Sr2PbTiO6 (P21/c) by r2SCAN → ΔH_f -2.7 eV atom⁻¹